Ge₃HfO₈ (#10)
functional: LDA
cell volume per atom: 10 Å³/atom

MgLu₂Zn (#123)
functional: r2SCAN
lowest optical phonon frequency at Γ (imaginary shown as negative): 79.99 cm^-1
ρab (phonon-limited, 300 K): 31.08 micro-ohm cm
c-axis electron-phonon resistivity at 300 K: 26.53 micro-ohm cm
λep: 0.365
average distance an electron travels between collisions at 300 K: 5.069 nm

NiAu2F8 (C2/m)
functional: r²SCAN+rVV10
remark: doubtful
average electron effective mass: 0.94 m_0

Ti₂BP (#194)
functional: PET-OMAD-S (machine-learned potential)
bulk modulus B0: 160 GPa

Sc₂Mn₂NiRh₃ (#69)
functional: SevenNet-0 (machine-learned potential)
cell volume per atom: 15 Å³/atom

RbScCdF₆ (#149)
functional: PBEsol
shear modulus (VRH average): 11.08 GPa
VRH-averaged elastic modulus E: 29.36 GPa
c11: 61.99 GPa
c12: 37.80 GPa
c13: 17.19 GPa

GeF₄ (#217)
functional: HSE06+D3
calculated smallest direct gap: 8.460 eV

CdBe₄S₄Se (#119)
functional: HSE06
remark: doubtful: it includes the strain energy of another functional's geometry
formation energy per atom: -1.0 eV atom⁻¹

Ag₂CdSiSe₄ (#121), uniaxial strain ε = -0.5% along [001]
functional: HSE06
cell volume per atom: 26 Å³/atom

AuGeBi (#156)
functional: WC
density of states N(E) averaged over approximately EF ± 0.2 eV: 0.458 states/eV per atom
average vF: 10.92 10⁵ m/s

Hg₂SnSiP₄ (#82)
functional: HSE06
calculated smallest direct gap: 1.207 eV
hole conductivity effective mass (directional harmonic mean): 0.225 m_0

KSc2NbO6 (C2/m)
functional: MACE-MPA-0 (machine-learned potential)
cell volume per atom: 13 Å³/atom

Mo₂RuIr₅Al₄ (#139), uniaxial strain ε = +1.6% along [100]
functional: r²SCAN+SOC
density of states N(E) averaged over approximately EF ± 0.4 eV: 0.290 states/eV per atom

Mg2CdZnS4 (R3m)
functional: sX-LDA
calculated band-gap energy: 1.7 eV

SnVAsO₆ (#149)
functional: PBEsol
remark: not the ground state
lowest optical phonon frequency at Γ (imaginary shown as negative): 166.1 cm^-1

VMoN (#129), using the TaMoN cell parameters
functional: SG4
density of states N(E) averaged over approximately EF ± 0.2 eV: 0.822 states/eV per atom